Computed values

We ran vdW-DF-cx on Al1 Nb1 O4 (space group C2/c, monoclinic) and found that its formation energy is -3.0 eV/atom.